Calculated properties

formula & space group & theory & V/N [Å3/atom] \\
\hline
Hf3MgNi6Ti2 & Immm, No. 71 & r²SCAN & 14.7 \\